Computed values

According to DD-PBE0 on HSE06 geometries, interstitial Mo in wurtzite GaN (space group P63mc) (charge +1, spin 1/2, about C3v symmetry, nucleus: Ga with 4 N at 1.93 to 1.95 Å, 3.78 Å from the atom with the most spin, mean of 3 alike) (remark: the isotropic part lacks core polarization) has an A$_{iso}$(⁶⁹Ga) of 27.4 MHz and a dipolar hyperfine coupling T(⁶⁹Ga) (A∥ = A$_{iso}$ + 2T) of 1.84 MHz.
According to r2SCAN on HSE06 geometries, a S substitutional on O in beta-Ga$_2$O$_3$ (charge +1, spin 1/2, on the O site with 3 Ga at a mean 1.91 Å, about C1 symmetry, nucleus: Ga with 3 O at 1.80 to 1.83 Å and 1 S at 2.22 Å, 2.22 Å from the atom with the most spin) (remark: this charge is never the stable one; the isotropic part lacks core polarization; in a test radical the isotropic part was over 25% off the all-electron value) has an A$_{iso}$(⁶⁹Ga) of -45.7 MHz and a dipolar hyperfine coupling T(⁶⁹Ga) (A∥ = A$_{iso}$ + 2T) of -1.77 MHz.